* MgZrPt2 in Cmcm: r²SCAN lattice constant a 4.362 Å, lattice constant b 7.552 Å, lattice constant c 8.666 Å, density 11.77 g/cm³, mean distance to the nearest neighbour 2.696 Å, mean distance from Pt to its 11 nearest neighbours 2.832 Å
* double perovskite Sr2AlTaO6 in Fm-3m, manganese-for-tantalum substitution (Mn_Ta), 1 in 4: r²SCAN substitution energy 6.36 eV
* Ni2SnTe2 in P63/mmc, sheet, 2 layers: HSE06+D3(BJ) calculated band gap 0.00 eV
* HfZr7C4N in R3m: BEEF-vdW (remark: doubtful: it includes the strain energy of another functional's geometry) energy of mixing from Hf8C4N and Zr8C4N in the R-3m structure 0.232 meV/atom
* ZrS3 in P21/m, Ga substituting for Zr, 1 in 8: DSH (remark: doubtful) calculated widest gap near the Fermi level 1.098 eV; vs experiment: undoped ZrS3 (ZrSe3 type, P21/m): optical gap 2.2 eV (optical absorption)
* Mg3Y4Ru2 in P2/m, neutral antisite magnesium on the ruthenium sublattice (Mg_Ru), 36-atom cell: TM density of states within about 0.4 eV of the Fermi level 0.837 states/eV per atom
* Hf2Zr2S5Se3 in P3m1, arsenic-for-sulfur substitution (As_S) (site 5 of 5), 1 in 15: HISS calculated gap between filled and empty levels 0.807 eV, net spin moment of the cell 1 μB, largest spin moment on one atom 0.460 μB
* Hf3Pd5 in P4/mmm, (110) surface, 7.2 Å film: MACE-MPA-0 (machine-learned potential) surface energy 1.37 J/m²